Computed values

Ga3Al4As6Sb (Imm2, no. 44), neutral aluminum self-interstitial, relative to the pure elements, supercell of 28 atoms
functional: vdW-DF-cx
remark: doubtful: it includes the strain energy of another functional's geometry
formation energy: 2.82 eV

Mg2Ti3AlS8 (R-3m, no. 166), neutral magnesium on the titanium site, relative to the pure elements, supercell of 28 atoms
functional: r2SCAN+D3(BJ)
remark: doubtful: it includes the strain energy of another functional's geometry
formation energy: 0.07 eV

Y8ZnP3Te4 (R-3m, no. 166), neutral missing tellurium atom (site 1 of 2), relative to the pure elements, supercell of 32 atoms
functional: r2SCAN
formation energy: 4.50 eV

TaWMo2 (P4/mmm), neutral Ta-on-W antisite, 32-atom cell, from the pure elements
functional: r2SCAN
formation energy: -0.35 eV

Sr3Bi2Se6 (R-3m, no. 166), neutral missing selenium atom (next to 3 Bi and 3 Sr), relative to the pure elements, supercell of 33 atoms
functional: HSE06+D3(BJ)
remark: doubtful: it includes the strain energy of another functional's geometry
formation energy: 3.30 eV

Hf2Zr2C3O (R-3m, no. 166), neutral missing hafnium atom, relative to the pure elements, supercell of 32 atoms
functional: r2SCAN+SOC
remark: doubtful: it includes the strain energy of another functional's geometry
formation energy: 7.00 eV

Ca3CoMnO6 (R-3c), neutral O vacancy, 44-atom cell, from the pure elements
functional: BEEF-vdW
remark: doubtful: it includes the strain energy of another functional's geometry
formation energy: 2.93 eV

Ti2FeCoSb2 (R3m, no. 160), neutral missing antimony atom (next to 1 Co and 3 Fe), relative to the pure elements, supercell of 24 atoms
functional: PBEsol
formation energy: 4.92 eV

Zr2RuPd (P4/mmm), neutral Ru-on-Zr antisite, 32-atom cell, from the pure elements
functional: HSE06
remark: doubtful: it includes the strain energy of another functional's geometry
formation energy: 0.73 eV

KHTeOF4 (P21, no. 4), neutral missing fluorine atom (site 3 of 4), relative to the pure elements, supercell of 32 atoms
functional: r2SCAN
formation energy: 4.62 eV

YFe2GeP (I4mm, no. 107), neutral missing yttrium atom, relative to the pure elements, supercell of 25 atoms
functional: vdW-DF-cx
remark: doubtful: it includes the strain energy of another functional's geometry
formation energy: 4.81 eV

Ca2Au3Zn4Al (P-4m2), neutral Al-on-Au antisite (5-fold site), 30-atom cell, from the pure elements
functional: HSE06
remark: doubtful: it includes the strain energy of another functional's geometry
formation energy: 1.06 eV

Cd5ZnSe4Te2 (Cm, no. 8), neutral missing selenium atom (site 3 of 4), relative to the pure elements, supercell of 36 atoms
functional: HSE06
formation energy: 3.10 eV

Nb3CN2 (Cmc21, no. 36), neutral missing niobium atom (next to 1 C and 5 N), relative to the pure elements, supercell of 24 atoms
functional: PET-OMat-S (machine-learned potential)
formation energy: 2.46 eV

Cs2PbCl2At2 (I4/mmm, no. 139), neutral chlorine on the astatine site, relative to the pure elements, supercell of 35 atoms
functional: HSE06
remark: doubtful: it includes the strain energy of another functional's geometry
formation energy: -0.41 eV

YHfCo4 (F-43m, no. 216), neutral hafnium on the yttrium site, relative to the pure elements, supercell of 24 atoms
functional: PBEsol
formation energy: -0.93 eV

CsKIn2I4 (P2/m), neutral In vacancy (site 2 of 2), 32-atom cell, from the pure elements
functional: LDA
formation energy: 0.98 eV

ordered CuGa0.75Al0.25O2 (P2/m, no. 10), neutral missing gallium atom (site 1 of 3), relative to the pure elements, supercell of 32 atoms
functional: TM
remark: doubtful: it includes the strain energy of another functional's geometry
formation energy: 6.61 eV

FeIr4Al3 (P4/mmm, no. 123), neutral iron on the aluminum site (site 3 of 3), relative to the pure elements, supercell of 32 atoms
functional: rVV10
remark: doubtful: it includes the strain energy of another functional's geometry
formation energy: 1.84 eV

YGa6 (P4/nbm, no. 125), neutral gallium self-interstitial, 28-atom simulation cell, Ga-rich chemical potentials
functional: PBEsol
remark: doubtful
formation energy: 1.31 eV

Ca2Au3Zn6 (P31m), neutral Ca-on-Zn antisite (8-fold site), 33-atom cell, from the pure elements
functional: HSE06
remark: doubtful: it includes the strain energy of another functional's geometry
formation energy: 1.02 eV

LaZr2NbO8 (C2), neutral Zr vacancy (4-fold site), 24-atom cell, from the pure elements
functional: r2SCAN
formation energy: 15.83 eV

YAlSi (P31m), neutral Si vacancy (next to 3 Al and 6 Y), 27-atom cell, from the pure elements
functional: LDA
remark: doubtful: it includes the strain energy of another functional's geometry
formation energy: 2.43 eV

IrPdZnSn (I-4m2), neutral Sn vacancy, 32-atom cell, from the pure elements
functional: PBEsol
formation energy: 1.62 eV